First-principles data

## Cd$_{3}$Ga$_{2}$HfO$_{8}$ [P1], point defect Ag$_{Cd}$ (site 3 of 3), 1 of 6 replaced
DFT (r2SCAN) results
a-axis length: 3.356 Å
lattice parameter b: 5.963 Å
lattice parameter c: 9.126 Å
average distance from the impurity site to the 4 nearest atoms: 2.172 Å
volume change per atom: -1.576 %